Calculated properties

When rhombohedral Ni2Ti2N3F3 in R3 (-2% (0001) biaxial strain) is calculated with PBE, the lattice constant a is 5.069 Å, the unit cell dimension c is 15.11 Å, the calculated density is 4.623 g cm⁻³, the ⟨dNN⟩ is 1.950 Å, the d_min(Ti–first shell) is 1.903 Å and the longest Ti–neighbour distance in the first coordination sphere is 2.078 Å.